Within QSGW, BaSr₃Bi₂O in I4mm is found to have a lowest direct quasiparticle bandgap at the QSGW level of 1.96 eV.
calcite-type AlBO₃ in R3̄c was studied in QSGW, where its lowest direct quasiparticle bandgap at the QSGW level equals 11.15 eV.
Zn₂SnGeP₄ in I4̄ was studied in QSGW, where its lowest direct quasiparticle bandgap at the QSGW level equals 2.29 eV.
Mg₂SeS in P4̄m2 was studied in QSGW, where its lowest direct quasiparticle bandgap at the QSGW level equals 5.59 eV.
YBi2O4Cl in P4/mmm was studied in QSGW, where its lowest direct quasiparticle bandgap at the QSGW level equals 4.21 eV.
Within QSGW, Y2GeI2 in R-3m is found to have a lowest direct quasiparticle bandgap at the QSGW level of 1.14 eV.